When an O atom (bonded to 2 In, 1 Ga and 1 Zn; 3.79 Å from the defect) at interstitial H (charge -1; as a hydroxyl; nearest metals Ga at 2.4 Å, In at 2.5 Å, In at 2.8 Å, In at 3.2 Å and Zn at 3.3 Å) in a-InGaZnO4 obtained at a quenching rate of 3 K ps⁻¹ is calculated with r2SCAN meta-GGA (remark: not checked against measurements; a learned potential made the glass; it may ionize in a larger cell; metals trap two of the electrons, and in HSE06 such forms are almost never as stable as charge +1; includes a lasting rearrangement of the glass; without the cell's charged background, about 0.2 eV higher per unit of positive charge; with the core hole its sign may differ), the initial-state chemical shift of the O 1s binding energy from its mean in the defect-free film is 0.11 eV and the O 1s binding energy shift in the initial-state approximation, relative to the same atom without the defect is -0.11 eV.